Compound; Symmetry; Case; Functional; Remark; Ideal compressive strength σc (first local maximum in true stress) [GPa]; Nominal compressive strain at the stress maximum [%]
aluminium arsenide (AlAs); F-43m, no. 216; in compression along [110], other stresses relaxed; PBEsol; "not checked against measurements; in r2SCAN an instability sets in before the peak"; 21.3; 16